Simulation summary

amorphous InGaZnO4 quenched at 270 K/ps, O atom (bonded to 2 In and 2 Zn at 1.91 to 2.31 Å), sample 7, generated by quenching, no defect introduced | r2SCAN (remark: such values missed their lab check; a learned potential made the glass) | C_Q(¹⁷O) -3.33 MHz | EFG asymmetry parameter η 0.47